[r²SCAN+rVV10] monoclinic C4H7Cl3O (P21/c, monoclinic): mean C Bader volume = 8.7 Å^3, mean H Bader volume = 6.5 Å^3, mean O Bader volume = 17.9 Å^3, mean Cl Bader volume = 28.5 Å^3
[r²SCAN] tetragonal YNiGa5 (P4/mmm, tetragonal): mean Y Bader volume = 14.7 Å^3, mean Ni Bader volume = 14.2 Å^3, mean Ga Bader volume = 18.3 Å^3
[r²SCAN] tetragonal Y2Pt4In3Ge (P-4m2, tetragonal): mean Y Bader volume = 16.6 Å^3, mean Pt Bader volume = 25.0 Å^3, mean In Bader volume = 18.7 Å^3, mean Ge Bader volume = 18.1 Å^3
[r²SCAN] monoclinic Cs2Rb3IrO6 (C2/m, monoclinic): mean Cs Bader volume = 32.1 Å^3, mean Rb Bader volume = 26.4 Å^3, mean Ir Bader volume = 10.6 Å^3, mean O Bader volume = 15.4 Å^3